First-principles data

crystal & symmetry & system & theory & result \\
\hline
ordered Cs$_{0.5}$Rb$_{0.5}$At & #166 & - & HSE06 & theoretical bandgap energy 4.0 eV \\
Ag$_2$SnSrTe$_4$ & #121 & - & r2SCAN+rVV10 & volume per atom 32 A^3/atom \\
NaScSe$_2$ & #166 & - & r²SCAN & formation energy -1.8 eV per atom \\
Ba3Er2O6 & C2/m & - & r²SCAN & formation energy -3.3 eV per atom \\
CdHg$_2$In & #21 & - & r²SCAN & net magnetic moment μ 0.0 Bohr magnetons per atom \\
NaLuS2 & R-3m & gap: HSE06, wavelength: 450, thickness: 500 & an independent-particle absorption spectrum (r2SCAN+rVV10, shifted to HSE06's gap) & constringence 17.9 \\
(PSCl3)(SCl3)(PCl6) & P3 & - & r2SCAN+D4 & formation energy -0.6 eV per atom \\
ClO$_2$Pa & #14 & - & r²SCAN & crystal density 6.69 g/cm^3; signed distance to the hull of all other phases (positive above) 38 meV/atom; E$_{coh}$ per atom 6.64 eV per atom \\